Computed values

Crystal & Symmetry & Case & Method & Result \\
\hline
Ga8ZnRu3Sc3 & R3m, No. 160 & middle pair & r2SCAN & electronic density of states near the Fermi level (within about 0.4 eV) 0.367 states/eV per atom \\
Pt2BaP & I4_1/amd, No. 141 & Te incorporated on the P sublattice (Te_P), 1 in 8 & SG4 & electronic density of states near the Fermi level (within about 0.4 eV) 0.328 states/eV per atom \\
C54 titanium disilicide & Fddd, No. 70 & As incorporated on the Si sublattice (As_Si), 1 in 24 & r2SCAN+D3(BJ) & electronic density of states near the Fermi level (within about 0.4 eV) 0.328 states/eV per atom \\
GaPd2Mg & P6_3/mmc, No. 194 & Al incorporated on the Ga sublattice (Al_Ga), 1 in 8 & optPBE-vdW & electronic density of states near the Fermi level (within about 0.4 eV) 0.392 states/eV per atom \\
Sn3ZrS5Te3 & P3m1, No. 156 & As incorporated on the S sublattice (As_S) (site 1 of 5), 1 in 15 & HSE06+D3(BJ) & electronic density of states near the Fermi level (within about 0.4 eV) 0.164 states/eV per atom \\
VIr3 & Pm-3m & Hf substituting for V, 1 in 8 & PBEsol & electronic density of states near the Fermi level (within about 0.4 eV) 0.610 states/eV per atom \\
Au2NiFe & P4mm, No. 99 & - & r2SCAN & electronic density of states near the Fermi level (within about 0.4 eV) 0.636 states/eV per atom; spin polarization ratio near the Fermi energy -58.83 %; largest single-site spin moment (m_max) 3.161 μ_B \\
Mo2Ta2S7Te & P3m1, No. 156 & neutral Ta on the Mo site (Ta_Mo) (site 2 of 2), 36-atom cell & SCAN+rVV10 & electronic density of states near the Fermi level (within about 0.4 eV) 0.467 states/eV per atom \\